DFT results

With HSE06 on r2SCAN geometries, we obtain for an O atom (of a hydroxyl; neighbours Ga at 1.91 Å (which has 3 O), In at 2.31 Å (6 O), In at 2.44 Å (5 O); H at 1.016 Å; 1.02 Å from the defect) at interstitial H (charge -1; as a hydroxyl; nearest metals Ga at 2.3 Å, Ga at 2.6 Å, In at 2.9 Å, Ga at 2.9 Å and Zn at 3.0 Å) in a-InGaZnO4 (cooling rate 270 K/ps) (remark: such values missed their lab check; a learned potential made the glass; metals trap two of the electrons, and in HSE06 such forms are almost never as stable as charge +1; includes a lasting rearrangement of the glass) a C_Q(¹⁷O) of 4.96 MHz and an electric field gradient asymmetry parameter of 0.62.